Within r²SCAN, vacancy-ordered double perovskite Cs₂PtBr₆(110) (11.7 Å thick) is found to have a surface energy of 0.1 J/m². Within r²SCAN+D3(BJ), an atomically thin sheet of 2H-WSSe in P6₃mc, hexagonal (3-layer slab) is found to have a hole mass (harmonic mean over directions) of 1.087 m_e. The neutral S vacancy in soluble anhydrite (CaSO₄) in P6₂22, hexagonal (vs. pure elements, 36 atoms/cell) was studied in GGA-PBE (remark: doubtful: it includes the strain energy of another functional's geometry), where its formation energy equals 7.4 eV. ilmenite-type MnSnO₃ was studied in vdW-DF-C09, where its largest spin moment on one atom equals 4.506 μB. Mg₂CdHg₂S₂Te₃ in Cm, monoclinic was studied in SevenNet-0 (machine-learned potential), where its volume equals 31 Å³ per atom. Within HSE, CuPt-type Ga₀.₅In₀.₅As(112̄0) (8.3 Å thick) is found to have an electron affinity of 3.6 eV. rutile GeO₂(001) in P4₂/mnm, tetragonal (4.3 Å thick) was studied in revTPSS (remark: doubtful: it includes the strain energy of another functional's geometry), where its surface energy equals 2.3 J/m². Within LAK, AlAs(110) (16.2 Å thick) (remark: doubtful: it includes the strain energy of another functional's geometry) is found to have a surface energy of 0.9 J/m². Within HSE06+D3(BJ), rock-salt LiCl(110) (10.7 Å thick) is found to have an electron affinity of 1.3 eV. Within HSE06+D3(BJ), In₃P₂Sb(100) in I4̄m2, tetragonal (6.5 Å thick) is found to have a calculated smallest direct gap of 1.340 eV. InAlPAs(112̄0) in R3m, rhombohedral (10.3 Å thick) was studied in revPBE, where its electron affinity equals 4.1 eV. Bi₂SeSI₂ in Pmc2₁, orthorhombic was studied in r²SCAN (remark: doubtful: the cell and its end members may not have kept one structure), where its energy of mixing from BiSI and BiSeI in the Pnma structure equals 3.336 meV/atom. Within revPBE, LiFeAs(100) in P4/nmm, tetragonal (7.6 Å thick) is found to have a density of states within about 0.2 eV of the Fermi level of 0.660 states/eV per atom, a spin polarisation near the Fermi level of -26.55 % and a largest spin moment on one atom of 2.260 μB. Within r²SCAN, HfZrCN in R3m, rhombohedral is found to have a density of states within about 0.4 eV of the Fermi level of 0.223 states/eV per atom. ordered AlSb₀.₅As₀.₅ in P4̄m2, tetragonal was studied in GGA-PBE, where its energy of mixing from AlSb and AlAs in the F-43m structure equals 34.37 meV/atom. A neutral native As interstitial in marcasite-type RuAs₂ (24-atom supercell, Ru-rich conditions) was studied in GGA-PBE (remark: doubtful: it includes the strain energy of another functional's geometry), where its formation energy equals 6.7 eV. ordered Cd₀.₅Hg₀.₅Te(112̄0) in R3m, rhombohedral (9.4 Å thick) was studied in HSE, where its calculated band gap equals 1.6 eV. A (010) film of TiMo (about 12 Å thick ({110} on the underlying cubic axes)) was studied in GGA-PBE, where its work function equals 4.6 eV. Si was studied in rSCAN, where its bulk modulus equals 97 GPa. In the lab, it shows a bulk modulus of 100 GPa (single crystal, 298 K, from single-crystal elastic constants). GeSiO4 in Pmn21 was studied in GGA-PBEsol, where its formation energy equals -2.2 eV per atom. Within r²SCAN, Mo3Se5Te in Cm (remark: doubtful: it includes the strain energy of another functional's geometry) is found to have a formation energy of -0.7 eV per atom. The (11-20) surface of Ti2CO in R-3m (9.0 Å film) was studied in GGA-PBE, where its density of states within about 0.2 eV of the Fermi level equals 0.359 states/eV per atom. Within GGA-PBE, a substitutional O impurity at the C site in Nb₄C₂PS in P6̄m2, hexagonal (+2.4% (0001) epitaxial strain, dopant fraction 1/8) is found to have a density of states within about 0.4 eV of the Fermi level of 0.438 states/eV per atom. Bi₂SSeTe in R3m, rhombohedral was studied in PBE+D3 (remark: doubtful: the gap is so narrow that the bands may be inverted), where its hole mass (harmonic mean over directions) equals 0.179 m_e.